Calculated properties

- Ag11 Al1 F39 Fe3 Mg11 O3 (space group R3): r2SCAN, by a search for non-collinear orders net magnetic moment (non-collinear calculation) 0.00 μB per formula unit
- ordered Cs0.5Rb0.5Cu2F6 (space group C2): r2SCAN+U+rVV10 compression modulus 62 GPa
- Ca2 La2 O5 (space group C2/m): DFT-r2SCAN mass density 4.76 g/cc, E_compound − E_competing phases 97 meV/atom, E_coh 6.29 eV/atom
- Al1 Mn9 Nb3 Sc2(001) surface (space group C2): DFT-r2SCAN specific surface energy 1.8 J/m^2